Calculated properties

| crystal | space group | system | functional | remark | result |
|---|---|---|---|---|---|
| trigonal LaIn5(BO3)6 | P-3, trigonal | neutral oxygen monovacancy, O-rich | r2SCAN | - | defect formation enthalpy ΔH_f 5.46 eV |
| TaMo4Ga | Cmmm | - | r2SCAN | - | bulk modulus 223 GPa |
| (001)-oriented monoclinic KSi8As3 surface | P21/m, monoclinic | - | r2SCAN | on (001), O next to K, H to As | activation barrier E_a for H2O(ads) dissociation calculated with the r2SCAN functional 0.74 eV; r2SCAN TS energy for H2O dissociation relative to the gas-phase molecule and clean surface -0.07 eV |
| (0001)-oriented trigonal BaScHf3Ta2Sb3S18 surface | P321, trigonal | - | r2SCAN | - | VBM depth below vacuum 4.66 eV |
| cubic NiCu12Ga3 | Im-3m, cubic | - | r2SCAN | - | bulk modulus 155 GPa |
| trigonal Mg3Sc6Hf2Te16 | P-3m1, trigonal | - | r2SCAN+rVV10 | - | atomic volume 29.3 A^3/atom |
| rhombohedral KBa3Pb3Cl13 | R3, rhombohedral | - | r2SCAN | - | bulk modulus 25 GPa |
| orthorhombic Hf3GeSi5 | Cmcm, orthorhombic | - | PBEsol | - | theoretical band-gap energy 0.00 eV |
| monoclinic Cs6Tl2YTe4F23 | P2/m, monoclinic | - | r2SCAN+rVV10 | - | atomic volume 22.3 A^3/atom |
| rhombohedral Mg4Zn2As2Te3 | R-3m, rhombohedral | - | r2SCAN+rVV10 | - | elastic shear modulus 32 GPa; Young's modulus 80 GPa |
| (2-1-11)-oriented trigonal Ca2Hf7O16 surface | P-31m, trigonal | - | r2SCAN | - | VBM depth below vacuum 6.85 eV |
| BiCu2SbS4 | Pmn21 | - | r2SCAN+rVV10 | - | ρ 5.79 g cm⁻³; E_compound − E_competing phases 20 meV atom⁻¹; cohesive energy E_c 3.59 eV/atom |